Calculated properties

At the r2SCAN meta-GGA level, a Zn atom (bonded to 4 O; 3.09 Å from the defect) at interstitial H (charge -1; as H on metal; nearest metals Ga at 1.6 Å, Zn at 2.9 Å, Zn at 3.1 Å, Ga at 3.2 Å and Zn at 3.4 Å) in gallium zinc oxide (amorphous, 1 Ga per 2 Zn) (remark: such values missed their lab check; a learned potential made the glass; usually not the lowest form at this charge) shows a QCC C_Q for Zn-67 of -20.1 MHz and a quadrupolar asymmetry of 0.84.